ωB97M-V/SMD//B3LYP-D4 with 12 explicit outer waters run on aqueous complex formation ([Mn(HO₂)(H₂O)₅]^2+ + HO₂^- = [Mn(HO₂)₂(H₂O)₄]^+ + H₂O), ligand, in any protonation state: peroxide (remark: this method missed its lab check; the method's mean absolute error on like measurements is 1.8 log units; spin-contaminated) finished: log10 of the binding constant at 25 °C = 8.1, standard Gibbs energy of reaction at 25 °C = -46.1 kJ/mol
PBE0-D3(BJ)/SMD//B3LYP-D4 with 12 explicit outer waters run on complex formation in aqueous solution according to [Cu(C₃H₄N₂)(H₂O)₃]⁺ + C₃H₄N₂ ⇄ [Cu(C₃H₄N₂)₂]⁺ + 3 H₂O, ligand, in any protonation state: pyrazole (remark: the same calculation in ωB97M-V/SMD missed its lab check; the method's mean absolute error on like measurements is 2.2 log units) finished: log10 of the binding constant at 25 °C = 2.0
r2SCAN-D4/SMD//B3LYP-D4 with 12 explicit outer waters run on complex-formation step [Cu(H₂O)₄]⁺ + CH₃O₃S⁻ → [Cu(CH₃O₃S)(H₂O)₃] + H₂O in aqueous medium, ligand, in any protonation state: methanesulfonate (remark: the same calculation in ωB97M-V/SMD missed its lab check; the method's mean absolute error on like measurements is 1.9 log units) finished: log10 of the binding constant at 25 °C = 0.5
ωB97M-V/C-PCM//B3LYP-D4 with no outer waters run on the aqueous equilibrium [Sn(NH3)2(H2O)2]²⁺ + NH3 ⇌ [Sn(NH3)3(H2O)2]²⁺ (remark: the same calculation in ωB97M-V/SMD missed its lab check) finished: log10 of the binding constant at 25 °C = 5.3
ωB97M-V/SMD//B3LYP-D4 with 12 explicit outer waters run on [Fe(NH₃)₄(H₂O)₂]²⁺ + NH₃ ⇌ [Fe(NH₃)₅(H₂O)]²⁺ + H₂O in water (remark: this method missed its lab check; the method's mean absolute error on like measurements is 1.8 log units; a species may have a lower form) finished: log10 of the binding constant at 25 °C = 0.7, standard Gibbs energy of reaction at 25 °C = -4.2 kJ/mol
r2SCAN-D4/SMD//B3LYP-D4 with no outer waters run on [Pd(H₂O)₄]²⁺ + C₃H₄N₂ ⇌ [Pd(C₃H₄N₂)(H₂O)₃]²⁺ + H₂O in water, ligand, in any protonation state: pyrazole (remark: the same calculation in ωB97M-V/SMD missed its lab check; the method's mean absolute error on like measurements is 8.8 log units) finished: log10 of the binding constant at 25 °C = 11.1
ωB97M-V/C-PCM//B3LYP-D4 with no outer waters run on binding of Cl⁻ to [SnCl₂(H₂O)₂] in water to give [SnCl₃]⁻ and 2 H₂O (remark: the same calculation in ωB97M-V/SMD missed its lab check) finished: log10 of the binding constant at 25 °C = 6.6
PBE0-D3(BJ)/SMD//B3LYP-D4 with no outer waters run on [Ga(C₂H₃N₃)(H₂O)₅]³⁺(aq) + C₂H₃N₃(aq) ⇌ [Ga(C₂H₃N₃)₂(H₂O)₄]³⁺(aq) + H₂O, ligand, in any protonation state: 1,2,4-triazole (remark: the same calculation in ωB97M-V/SMD missed its lab check; the method's mean absolute error on like measurements is 8.8 log units) finished: log10 of the binding constant at 25 °C = 3.4
ωB97M-V/SMD//B3LYP-D4 with 12 explicit outer waters run on the aqueous equilibrium [Ru(H2O)6]²⁺ + C2H8N2 ⇌ [Ru(C2H8N2)(H2O)4]²⁺ + 2 H2O, ligand, in any protonation state: ethylenediamine (remark: this method missed its lab check; the method's mean absolute error on like measurements is 1.8 log units; a structure keeps a stray imaginary mode) finished: log10 of the binding constant at 25 °C = 18.8, standard Gibbs energy of reaction at 25 °C = -107.5 kJ/mol
PBE0-D3(BJ)/SMD//B3LYP-D4 with 12 explicit outer waters run on [Ru(H₂O)₆]³⁺(aq) + N₂H₄(aq) ⇌ [Ru(N₂H₄)(H₂O)₅]³⁺(aq) + H₂O, ligand, in any protonation state: hydrazine (remark: the same calculation in ωB97M-V/SMD missed its lab check; the method's mean absolute error on like measurements is 2.2 log units) finished: log10 of the binding constant at 25 °C = 8.4
LC-ωPBE-D3(BJ)/SMD//B3LYP-D4 with no outer waters run on [Ni(H₂O)₆]²⁺ + C₂H₃N₃ ⇌ [Ni(C₂H₃N₃)(H₂O)₅]²⁺ + H₂O in water, ligand, in any protonation state: 1,2,3-triazole (remark: the same calculation in ωB97M-V/SMD missed its lab check; the method's mean absolute error on like measurements is 8.8 log units; a structure keeps a stray imaginary mode) finished: log10 of the binding constant at 25 °C = 3.4
PBE0-D3(BJ)/SMD//B3LYP-D4 with 12 explicit outer waters run on the aqueous equilibrium [In(C2H3N3)(H2O)5]³⁺ + C2H3N3 ⇌ [In(C2H3N3)2(H2O)4]³⁺ + H2O, ligand, in any protonation state: 1,2,4-triazole (remark: the same calculation in ωB97M-V/SMD missed its lab check; the method's mean absolute error on like measurements is 2.2 log units; a structure keeps a stray imaginary mode) finished: log10 of the binding constant at 25 °C = 0.9